Computed values

orthorhombic STe3Zn4 [#38], V_S× center, 32-atom simulation cell / GW (G0W0 from PBEsol) / theoretical largest gap near EF: 1.592 eV / theoretical highest occupied to lowest unoccupied eigenvalue gap: 1.592 eV
tetragonal Co3Si [#139], (100) face, 3.5 Å thick / EV93 / net magnetization: 1.16 μB/atom
rhombohedral N7NbTi4Zr2 [#166], Sn_Ti center (site 2 of 2), 8.33% Sn substitution / HSE06 (remark: doubtful: the cells may differ in a second way, such as a distortion that only some of them made, so their differences needn't come from the stated change) / electronic density of states near the Fermi level (within about 0.4 eV): 0.289 states/eV per atom
ilmenite-type CuVO3 [R-3], Pb substituting for V, 1 in 8 / r2SCAN-L / cell spin magnetic moment: 1 μB / maximum local spin moment: 0.239 μB
monoclinic Al3Ga2InSe3Te3 [#8] / rev-vdW-DF2 / V/N: 29.1 Å^3/atom
rhombohedral Ru3Te8 [#148], Ru_Te× center (3-fold site), 33-atom simulation cell / HSE06 / theoretical highest occupied to lowest unoccupied eigenvalue gap: 0.045 eV
cubic AgAuSb [#216], (110) face, 13.6 Å thick / PET-MAD-S 1.6 (machine-learned potential) / specific surface energy: 0.49 J/m2
monoclinic Cu2Ga2MgSr [#12], In_Mg center, 1/4 substitution / r2SCAN / a-axis lattice constant: 7.442 Å / b: 4.297 Å / unit-cell edge length c: 7.356 Å / mean dopant-site bond length (CN = 12): 2.837 Å / change in average atomic volume: 0.476 %
CdI2-type cobaltous bromide, ultrathin sheet, 4 layers thick / rVV10 / cleavage energy: 0.32 J/m2
orthorhombic AlCa5Ga2 [#69], V_Ca× center (14-fold site), 32-atom simulation cell / r2SCAN / electronic density of states near the Fermi level (within about 0.4 eV): 0.731 states/eV per atom
rock-salt cadmium monosulfide, Ru_Cd center, 1/27 substitution / PBEsol (remark: doubtful) / energy of substitution: 1.05 eV
Ba2Cu2O3, thin film exposing the (100) face, slab thickness of about 13 Å, indexed in the ordered cell, Ba atoms nearest the surface replaced with Sr / SG4 / VBM depth below vacuum: 3.70 eV
tetragonal Ga2SSe2 [#109], Al_Ga center, 1/12 substitution / RS-DDH / theoretical largest gap near EF: 3.203 eV / theoretical highest occupied to lowest unoccupied eigenvalue gap: 3.203 eV
monoclinic As5Ga5InP [#3], Te_As center (site 3 of 3), 1/10 substitution / BEEF-vdW (remark: doubtful: it includes the strain energy of another functional's geometry) / energy of substitution: 0.59 eV
Au2Ag7InSn2 [P3m1], neutral N interstitial, 48-atom cell / PBEsol / electronic density of states near the Fermi level (within about 0.4 eV): 0.285 states/eV per atom
monoclinic NbPt2W [#12] / PBEsol / electronic density of states near the Fermi level (within about 0.4 eV): 0.669 states/eV per atom
monoclinic BaO3Sb [#12] / r2SCAN+rVV10 (remark: doubtful: it includes the strain energy of another functional's geometry) / formation energy from the elements: -2.35 eV atom⁻¹
W2TiMoTe8 [P-6m2], neutral Mo-on-Te antisite (site 2 of 4), 36-atom cell / r2SCAN+rVV10 / average outward relaxation of the first-neighbor shell around the defect: -0.366 Å / displacement d_max of the most displaced host atom: 0.366 Å
tetragonal Bi3Pd12Pt [#123], Pt_Pd× center (site 3 of 5), relative to the pure elements, supercell of 32 atoms / optB88-vdW (remark: doubtful: it includes the strain energy of another functional's geometry) / E_f: 0.42 eV
tetragonal La2Sb [#139], (100) face, 4.6 Å thick / r2SCAN / specific surface energy: 0.85 J/m2
NaPt3O4 [Pm-3n], N substituting for O, 1 in 16 / MS-PBEl / electronic density of states near the Fermi level (within about 0.4 eV): 0.238 states/eV per atom
orthorhombic TlF (thallium monofluoride) [#59], (010) face, 8.9 Å thick / PBEsol / VBM depth below vacuum: 5.55 eV
monoclinic AsNa2Tl [#11] / r2SCAN / V/N: 25.9 Å^3/atom
orthorhombic Sc3Te4 [#55], Te_i× center, 28-atom simulation cell / LDA / electronic density of states near the Fermi level (within about 0.4 eV): 0.300 states/eV per atom
InGa2As3 [C2], (100) surface, 18.4 Å film / r2SCAN / specific surface energy: 0.65 J/m2
monoclinic Cl12InK2ScZn2 [#5] / r2SCAN / V/N: 27.6 Å^3/atom
Ti5Se4 [I4/m], Li substituting for Ti (12-fold site), 10% Li / PBEsol / electronic density of states near the Fermi level (within about 0.4 eV): 0.698 states/eV per atom
monoclinic ZrSe3 (zirconium triselenide) [#11], Ru_Zr center, 1/8 substitution / HSE06 (remark: doubtful: it includes the strain energy of another functional's geometry) / energy of substitution: 4.72 eV
monoclinic La2LiNbO6 [#14], (010) face, 5.8 Å thick / SevenNet-l3i5+D3(BJ) (machine-learned potential) / specific surface energy: 1.19 J/m2
Li2TlAsSe3S [Cm] / SevenNet-0 (machine-learned potential) (remark: doubtful: it relaxed to a cell whose proportions differ from the given one's by over 8%) / polycrystalline transverse sound velocity: 1.092 km/s / Debye temperature from elastic constants: 125.1 K
trigonal C2Mo3N2Ti [#156], B_C center (next to 3 Mo and 3 Ti), 1/8 substitution / PBEsol+DMFT / largest screened d-shell local moment in the paramagnetic phase: 0.209 μB / maximum equal-time d-shell moment: 1.737 μB
β-dinickel diphosphate, (110) face, 14.9 Å thick / sX-LDA (remark: not the ground state) / theoretical Eg: 5.73 eV